* PbSn$_3$O$_4$, two-dimensional structure, +2.4% uniaxial strain along the shortest lattice vector: HSE06@PBE calculated smallest direct gap 3.544 eV